DFT results

AgMg2AlO4 (space group I-42m) was studied in PET-OMat-S (machine-learned potential), where its Hill-averaged shear modulus G<sub>H</sub> equals 37.67 GPa, its E<sub>VRH</sub> equals 101.7 GPa, its elastic tensor component C<sub>11</sub> equals 156.2 GPa, its elastic tensor component C<sub>12</sub> equals 96.84 GPa, its elastic tensor component C<sub>13</sub> equals 100.1 GPa and its elastic tensor component C<sub>33</sub> equals 120.8 GPa.
monoclinic SrCaCd<sub>4</sub>O<sub>6</sub> (space group C2) was studied in DFT (PBEsol), where its Hill-averaged shear modulus G<sub>H</sub> equals 53.85 GPa, its E<sub>VRH</sub> equals 141.4 GPa, its Γ-point frequency of the computational cell's topmost phonon branch equals 460.4 cm^-1, its ΔE<sub>mix</sub> vs. C2/m SrCa<sub>5</sub>O<sub>6</sub> and C2/m SrCd<sub>5</sub>O<sub>6</sub> equals -8.510 meV/atom, its VRH Poisson's ratio equals 0.313 and its longitudinal acoustic velocity (polycrystalline average) equals 5.365 km/s.
Within PET-OMAD-S (machine-learned potential), orthorhombic ordered InTe<sub>0.5</sub>S<sub>0.5</sub> (space group Pmn2<sub>1</sub>) is found to have a Hill-averaged shear modulus G<sub>H</sub> of 15.69 GPa, an E<sub>VRH</sub> of 39.64 GPa, a VRH Poisson's ratio of 0.263, a longitudinal acoustic velocity (polycrystalline average) of 2.880 km/s, an aggregate shear-wave velocity V<sub>S</sub> of 1.633 km/s and a Debye characteristic temperature from elastic data of 179.2 K.
tetragonal HfZr<sub>2</sub>SiO<sub>8</sub> (space group P-42m) was studied in DFT (PBEsol), where its Hill-averaged shear modulus G<sub>H</sub> equals 96.98 GPa, its E<sub>VRH</sub> equals 256.5 GPa, its elastic tensor component C<sub>11</sub> equals 396.7 GPa, its elastic tensor component C<sub>12</sub> equals 159.5 GPa and its elastic tensor component C<sub>13</sub> equals 165.6 GPa.
monoclinic In<sub>2</sub>AlAs<sub>2</sub>Bi (space group Cm) was studied in PET-OMat-S (machine-learned potential), where its Hill-averaged shear modulus G<sub>H</sub> equals 21.56 GPa, its E<sub>VRH</sub> equals 55.78 GPa, its VRH Poisson's ratio equals 0.294, its longitudinal acoustic velocity (polycrystalline average) equals 3.632 km/s, its aggregate shear-wave velocity V<sub>S</sub> equals 1.963 km/s and its Debye characteristic temperature from elastic data equals 208.9 K.
Within PET-OMat-S (machine-learned potential), monoclinic Ni<sub>3</sub>WB<sub>4</sub> (space group Cm) is found to have a Hill-averaged shear modulus G<sub>H</sub> of 95.47 GPa, an E<sub>VRH</sub> of 255.4 GPa, a Γ-point frequency of the computational cell's topmost phonon branch of 770.5 cm^-1, a ΔE<sub>mix</sub> vs. Cmcm WB and Cmcm NiB of 79.83 meV/atom, a VRH Poisson's ratio of 0.337 and a longitudinal acoustic velocity (polycrystalline average) of 6.433 km/s.
monoclinic Sr<sub>4</sub>O<sub>3</sub>F<sub>2</sub> (space group C2/m) was studied in DFT (PBEsol), where its Hill-averaged shear modulus G<sub>H</sub> equals 31.76 GPa, its E<sub>VRH</sub> equals 82.27 GPa, its VRH Poisson's ratio equals 0.295, its longitudinal acoustic velocity (polycrystalline average) equals 5.020 km/s and its aggregate shear-wave velocity V<sub>S</sub> equals 2.706 km/s.
Within PET-MAD-S 1.6 (machine-learned potential), tetragonal Pt<sub>3</sub>IrSi<sub>2</sub> (space group P-4m2) is found to have a Hill-averaged shear modulus G<sub>H</sub> of 88.77 GPa, an E<sub>VRH</sub> of 233.9 GPa, a VRH Poisson's ratio of 0.317, a longitudinal acoustic velocity (polycrystalline average) of 4.670 km/s, an aggregate shear-wave velocity V<sub>S</sub> of 2.415 km/s and a Debye characteristic temperature from elastic data of 325.2 K.
Within MACE-MPA-0 (machine-learned potential), tetragonal WPd<sub>2</sub>Ag (space group P4/mmm) is found to have a Hill-averaged shear modulus G<sub>H</sub> of 62.51 GPa, an E<sub>VRH</sub> of 165.8 GPa, an elastic tensor component C<sub>11</sub> of 286.1 GPa, an elastic tensor component C<sub>12</sub> of 100.9 GPa, an elastic tensor component C<sub>13</sub> of 115.0 GPa and an elastic tensor component C<sub>33</sub> of 208.5 GPa.
Within SevenNet-l3i5 (machine-learned potential), cubic BaCaAuAs (space group F-43m) is found to have a Hill-averaged shear modulus G<sub>H</sub> of 4.32 GPa, an E<sub>VRH</sub> of 12.53 GPa, an elastic tensor component C<sub>11</sub> of 65.99 GPa, an elastic tensor component C<sub>12</sub> of 29.71 GPa, an elastic tensor component C<sub>44</sub> of 0.62 GPa and a VRH Poisson's ratio of 0.450.
rhombohedral Mg<sub>3</sub>CdSTe<sub>3</sub> (space group R3m) was studied in PBEsol+D3(BJ), where its Hill-averaged shear modulus G<sub>H</sub> equals 11.33 GPa, its E<sub>VRH</sub> equals 31.24 GPa, its elastic tensor component C<sub>11</sub> equals 65.52 GPa, its elastic tensor component C<sub>12</sub> equals 39.50 GPa and its elastic tensor component C<sub>13</sub> equals 31.32 GPa.
cubic FeRu<sub>3</sub>Si<sub>4</sub> (space group Im-3m) was studied in DFT (PBEsol), where its Hill-averaged shear modulus G<sub>H</sub> equals 116.9 GPa, its E<sub>VRH</sub> equals 306.5 GPa, its Γ-point frequency of the computational cell's topmost phonon branch equals 361.9 cm^-1, its ΔE<sub>mix</sub> vs. Pm-3m FeSi and Pm-3m RuSi equals 46.30 meV/atom, its VRH Poisson's ratio equals 0.311 and its longitudinal acoustic velocity (polycrystalline average) equals 7.205 km/s.
Within PET-OMat-S (machine-learned potential), tetragonal Ti<sub>3</sub>Cu<sub>2</sub>Zn (space group P4/mmm) is found to have a Hill-averaged shear modulus G<sub>H</sub> of 42.04 GPa, an E<sub>VRH</sub> of 112.5 GPa, an elastic tensor component C<sub>11</sub> of 142.9 GPa, an elastic tensor component C<sub>12</sub> of 103.0 GPa, an elastic tensor component C<sub>13</sub> of 104.2 GPa and an elastic tensor component C<sub>33</sub> of 137.3 GPa.
Within N12, orthorhombic ordered ZnSe<sub>0.25</sub>Te<sub>0.75</sub> (space group Pmm2) is found to have a Hill-averaged shear modulus G<sub>H</sub> of 25.39 GPa, an E<sub>VRH</sub> of 65.27 GPa, a VRH Poisson's ratio of 0.285, a longitudinal acoustic velocity (polycrystalline average) of 3.879 km/s and an aggregate shear-wave velocity V<sub>S</sub> of 2.126 km/s.
Within r2SCAN meta-GGA, iridarsenite (iridium diarsenide) is found to have a Hill-averaged shear modulus G<sub>H</sub> of 111.3 GPa, an E<sub>VRH</sub> of 273.8 GPa, a VRH Poisson's ratio of 0.230, a longitudinal acoustic velocity (polycrystalline average) of 5.443 km/s and an aggregate shear-wave velocity V<sub>S</sub> of 3.223 km/s.
monoclinic Sn<sub>3</sub>Si<sub>5</sub>GeC<sub>3</sub> (space group Cm) was studied in SevenNet-l3i5 (machine-learned potential), where its Hill-averaged shear modulus G<sub>H</sub> equals 34.26 GPa, its E<sub>VRH</sub> equals 91.56 GPa, its Γ-point frequency of the computational cell's topmost phonon branch equals 765.3 cm^-1, its ΔE<sub>mix</sub> vs. R3m SnGe<sub>2</sub>C and R3m SnSi<sub>2</sub>C equals 25.83 meV/atom, its VRH Poisson's ratio equals 0.336 and its hardness (Vickers, empirical estimate) equals 5.173 GPa.
orthorhombic Sr<sub>2</sub>CdO<sub>3</sub> (space group Imm2) was studied in DFT (PBEsol), where its Hill-averaged shear modulus G<sub>H</sub> equals 55.29 GPa, its E<sub>VRH</sub> equals 139.9 GPa, its VRH Poisson's ratio equals 0.265, its longitudinal acoustic velocity (polycrystalline average) equals 5.374 km/s and its aggregate shear-wave velocity V<sub>S</sub> equals 3.039 km/s.
triclinic Bi<sub>2</sub>In<sub>2</sub>S<sub>3</sub>O<sub>3</sub> (space group P1) was studied in MACE-MPA-0 (machine-learned potential), where its Hill-averaged shear modulus G<sub>H</sub> equals 21.70 GPa, its E<sub>VRH</sub> equals 58.76 GPa, its Γ-point frequency of the computational cell's topmost phonon branch equals 457.0 cm^-1, its ΔE<sub>mix</sub> vs. R-3 BiInO<sub>3</sub> and R-3 BiInS<sub>3</sub> equals 72.09 meV/atom, its VRH Poisson's ratio equals 0.354 and its longitudinal acoustic velocity (polycrystalline average) equals 3.875 km/s.
Within PET-MAD-S 1.6 (machine-learned potential), Pt3PdSi2 (space group C222) (remark: doubtful) is found to have a Hill-averaged shear modulus G<sub>H</sub> of 55.81 GPa, an E<sub>VRH</sub> of 152.6 GPa, a VRH Poisson's ratio of 0.367, a longitudinal acoustic velocity (polycrystalline average) of 4.441 km/s, an aggregate shear-wave velocity V<sub>S</sub> of 2.035 km/s and a Debye characteristic temperature from elastic data of 274.7 K.
orthorhombic TiIr (space group Cmmm) was studied in MACE-MPA-0 (machine-learned potential), where its Hill-averaged shear modulus G<sub>H</sub> equals 64.20 GPa, its E<sub>VRH</sub> equals 175.4 GPa, its VRH Poisson's ratio equals 0.366, its longitudinal acoustic velocity (polycrystalline average) equals 4.773 km/s, its aggregate shear-wave velocity V<sub>S</sub> equals 2.193 km/s and its Debye characteristic temperature from elastic data equals 298.8 K.
tetragonal ScGe<sub>2</sub>TaO<sub>8</sub> (space group I-4m2) was studied in PET-OMat-S (machine-learned potential), where its Hill-averaged shear modulus G<sub>H</sub> equals 83.04 GPa, its E<sub>VRH</sub> equals 218.4 GPa, its elastic tensor component C<sub>11</sub> equals 335.2 GPa, its elastic tensor component C<sub>12</sub> equals 83.08 GPa, its elastic tensor component C<sub>13</sub> equals 133.2 GPa and its elastic tensor component C<sub>33</sub> equals 430.1 GPa.
cubic RbNa<sub>2</sub>P (space group Fm-3m) was studied in MACE-MPA-0+D3(BJ) (machine-learned potential), where its Hill-averaged shear modulus G<sub>H</sub> equals 16.89 GPa, its E<sub>VRH</sub> equals 43.11 GPa, its elastic tensor component C<sub>11</sub> equals 55.92 GPa, its elastic tensor component C<sub>12</sub> equals 20.25 GPa, its elastic tensor component C<sub>44</sub> equals 16.28 GPa and its VRH Poisson's ratio equals 0.277.
Within Stillinger-Weber (force field), monoclinic CdHgZn<sub>2</sub>Te<sub>3</sub>Se (space group Cm) is found to have a Hill-averaged shear modulus G<sub>H</sub> of 20.82 GPa, an E<sub>VRH</sub> of 55.17 GPa, a Γ-point frequency of the computational cell's topmost phonon branch of 289.8 cm^-1, a ΔE<sub>mix</sub> vs. P-42m CdHgZn<sub>2</sub>Se<sub>4</sub> and P-42m CdHgZn<sub>2</sub>Te<sub>4</sub> of 8.391 meV/atom, a VRH Poisson's ratio of 0.325 and a longitudinal acoustic velocity (polycrystalline average) of 3.547 km/s.
Within DFT (PBEsol), trigonal HgZn<sub>5</sub>Se<sub>6</sub> (space group P3m1) is found to have a Hill-averaged shear modulus G<sub>H</sub> of 24.92 GPa, an E<sub>VRH</sub> of 65.89 GPa, an elastic tensor component C<sub>11</sub> of 94.85 GPa, an elastic tensor component C<sub>12</sub> of 46.81 GPa and an elastic tensor component C<sub>13</sub> of 39.23 GPa.
Within PET-OMAD-S (machine-learned potential), rhombohedral ordered In<sub>0.6</sub>Ga<sub>0.4</sub>Bi (space group R3m) is found to have a Hill-averaged shear modulus G<sub>H</sub> of 14.56 GPa, an E<sub>VRH</sub> of 38.52 GPa, an elastic tensor component C<sub>11</sub> of 57.96 GPa, an elastic tensor component C<sub>12</sub> of 25.90 GPa, an elastic tensor component C<sub>13</sub> of 23.48 GPa and an elastic tensor component C<sub>33</sub> of 64.64 GPa.
SnSiSe3 (space group R-3) was studied in DFT (PBEsol), where its Hill-averaged shear modulus G<sub>H</sub> equals 18.96 GPa, its E<sub>VRH</sub> equals 49.42 GPa, its elastic tensor component C<sub>11</sub> equals 94.35 GPa, its elastic tensor component C<sub>12</sub> equals 49.76 GPa, its elastic tensor component C<sub>13</sub> equals 30.17 GPa and its elastic tensor component C<sub>33</sub> equals 34.77 GPa.
Within PET-OMat-S (machine-learned potential), ScInN2 (space group C2/m) is found to have a Hill-averaged shear modulus G<sub>H</sub> of 103.8 GPa, an E<sub>VRH</sub> of 260.7 GPa, a VRH Poisson's ratio of 0.255, a longitudinal acoustic velocity (polycrystalline average) of 7.059 km/s, an aggregate shear-wave velocity V<sub>S</sub> of 4.047 km/s and a Debye characteristic temperature from elastic data of 579.9 K.
monoclinic TaTiGe<sub>2</sub>Si<sub>2</sub> (space group C2) was studied in PET-OMAD-S (machine-learned potential), where its Hill-averaged shear modulus G<sub>H</sub> equals 107.2 GPa, its E<sub>VRH</sub> equals 259.3 GPa, its VRH Poisson's ratio equals 0.210, its longitudinal acoustic velocity (polycrystalline average) equals 6.032 km/s, its aggregate shear-wave velocity V<sub>S</sub> equals 3.656 km/s and its Debye characteristic temperature from elastic data equals 489.4 K.
tetragonal Cs<sub>3</sub>RbNa<sub>4</sub>Se<sub>2</sub>Te<sub>2</sub> (space group I4mm) was studied in PET-MAD-S 1.6 (machine-learned potential), where its Hill-averaged shear modulus G<sub>H</sub> equals 9.59 GPa, its E<sub>VRH</sub> equals 24.39 GPa, its Γ-point frequency of the computational cell's topmost phonon branch equals 203.6 cm^-1, its ΔE<sub>mix</sub> vs. P4mm Rb<sub>2</sub>Na<sub>2</sub>SeTe and P4mm Cs<sub>2</sub>Na<sub>2</sub>SeTe equals 0.936 meV/atom, its VRH Poisson's ratio equals 0.271 and its longitudinal acoustic velocity (polycrystalline average) equals 2.834 km/s.
monoclinic NiPt<sub>2</sub>B<sub>3</sub> (space group C2/m) was studied in PET-OMat-S (machine-learned potential), where its Hill-averaged shear modulus G<sub>H</sub> equals 56.69 GPa, its E<sub>VRH</sub> equals 154.1 GPa, its Γ-point frequency of the computational cell's topmost phonon branch equals 717.0 cm^-1, its ΔE<sub>mix</sub> vs. R-3m PtB and R-3m NiB equals 12.92 meV/atom, its VRH Poisson's ratio equals 0.359 and its longitudinal acoustic velocity (polycrystalline average) equals 4.587 km/s.
tetragonal LaPtBi<sub>2</sub> (space group P4/nmm) was studied in SevenNet-l3i5 (machine-learned potential), where its Hill-averaged shear modulus G<sub>H</sub> equals 14.09 GPa, its E<sub>VRH</sub> equals 39.10 GPa, its elastic tensor component C<sub>11</sub> equals 79.41 GPa, its elastic tensor component C<sub>12</sub> equals 47.62 GPa, its elastic tensor component C<sub>13</sub> equals 47.35 GPa and its elastic tensor component C<sub>33</sub> equals 79.24 GPa.
Within MACE-MPA-0 (machine-learned potential), tetragonal BaRhGa (space group P4/nmm) (remark: doubtful: it relaxed to a cell whose proportions differ from the given one's by over 8%) is found to have a Hill-averaged shear modulus G<sub>H</sub> of 8.62 GPa, an E<sub>VRH</sub> of 20.20 GPa, an elastic tensor component C<sub>11</sub> of 52.92 GPa, an elastic tensor component C<sub>12</sub> of 13.49 GPa, an elastic tensor component C<sub>13</sub> of 4.66 GPa and an elastic tensor component C<sub>33</sub> of 3.35 GPa.